First-principles data

Formula & Space group & Theory & Result \\
\hline
ordered GaP$_{0.875}$As$_{0.125}$ & Cm & MACE-MPA-0+D3(BJ) (machine-learned potential) & mean atomic volume 20.5 Å3/atom \\
PbHfO2S & P4/mmm & HSE06@PBE & calculated lowest direct bandgap 2.014 eV \\